Simulation summary

Al3Co4Sc [P4/mmm, No. 123], neutral Al monovacancy (V_Al) (site 3 of 3), 32-atom cell, from the pure elements by MACE-MPA-0 (machine-learned potential) => ΔE_f 3.5 eV
rutile GeO2 [P42/mnm], Ta substituting for Ge, 1 in 16 by HSE06 => calculated widest gap in the density of states around E_F 3.667 eV, calculated energy gap between occupied and unoccupied states 0.000 eV [lab value: undoped GeO2 (rutile, P42/mnm): band gap = 4.68 eV]
Bi4InSe7 [P-3m1, No. 164], neutral Se monovacancy (V_Se) (site 2 of 4), 36-atom cell, from the pure elements by vdW-DF (remark: doubtful: it includes the strain energy of another functional's geometry) => ΔE_f 0.8 eV
OsRb2F6 [Fm-3m, No. 225] by PBEsol => calculated bandgap energy 0.0 eV
HfCu2S2Se [P-1, No. 2], substitutional P on the Se site (P_Se), 1 in 4 by r²SCAN+SOC (remark: doubtful: it includes the strain energy of another functional's geometry) => substitutional energy 1.0 eV
CuSr2Ba [R3m, No. 160], substitutional Na on the Sr site (Na_Sr) (site 1 of 2), 1 in 14 by HSEsol => DOS near E_F (about ±0.4 eV) 0.838 states/eV per atom
Sc2Zr2Fe2Si3Ge [Cm] by MACE-MPA-0 (machine-learned potential) => E_f -0.8 eV atom⁻¹
Al3Ga2Zn2 [C2/m, No. 12], (100) facet, 17.1 Å film by PBEsol => DOS near E_F (about ±0.2 eV) 0.365 states/eV per atom
Sn2AgSb3 [Cc, No. 9], neutral Ag-on-Sn antisite (Ag_Sn) (site 2 of 2), 36-atom cell, from the pure elements by SG4 (remark: doubtful: it includes the strain energy of another functional's geometry) => ΔE_f 0.8 eV
rhombohedral Co17Y2 by r²SCAN => cell parameter a 8.266 Å, unit-cell edge length c 12.11 Å [lab value: a = 8.34, c = 12.19 Å (Th2Zn17 type)]
InAu3Sb2 [I4/mmm, No. 139] by HSE06 => DOS near E_F (about ±0.2 eV) 0.338 states/eV per atom
IrP2 [P2_1/c, No. 14], (010) facet, 11.6 Å film by r²SCAN => surface energy γ 1.9 J/m^2
Nb3V3GeSi2 [P-62m] by r²SCAN => mass per unit volume 6.833 g cm⁻³, mean NN distance 2.546 Å, cell parameter a 6.756 Å, unit-cell edge length c 3.444 Å, mean bond length at the V site for 12-fold coordination 2.802 Å
Sn6Co4Y [I-42m, No. 121] by MACE-MPA-0 (machine-learned potential) => V/N 19 Å³/atom
Pd2AgCo3Sb6 [R-3, No. 148] by r²SCAN+rVV10 => calculated bandgap energy 0.0 eV
SnGeSi4 [Pm], P substituting for Si (site 4 of 8), 1 in 16 by PBEsol => substitutional energy 0.3 eV
Al2O3 [P2_1/c, No. 14], (001) facet, 7.5 Å film by rigid-ion Morse (force field) => surface energy γ 2.1 J/m^2 [lab value: Al2O3 (phase not stated): mean surface energy = 0.905 J/m² (polycrystal)]
YScAgCu [F-43m], (110) surface, 4.8 Å film by PBEsol => DOS near E_F (about ±0.2 eV) 1.071 states/eV per atom
Co3Mn2Si [Cmmm, No. 65] by PBEsol => magnetization M 1.5 μB per atom
AsNbO4 [P-1, No. 2], sheet, 1 layer by SevenNet-0+D3(BJ) (machine-learned potential) => cleavage energy 0.4 J/m^2
SiTe2, substitutional Al on the Si site (Al_Si) in a sheet, 1 in 8 by TM => calculated widest gap in the density of states around E_F 1.439 eV, calculated energy gap between occupied and unoccupied states 0.000 eV
Sn8Au2NiCo [I4/mmm, No. 139] by r²SCAN => V/N 22 Å³/atom
InYZnGeN4 [C2, No. 5] by PET-MAD-S 1.6 (machine-learned potential) => enthalpy of mixing ΔH_mix from the I-42m end members ZnY2GeN4 and ZnIn2GeN4 3.347 meV per atom
MgRh2 [Fd-3m], Pb substituting for Mg, 25% Pb by r²SCAN => cell parameter a 7.280 Å, avg. dopant–NN distance (16 neighbors) 3.077 Å, atomic volume change ΔΩ/Ω_0 1.699 %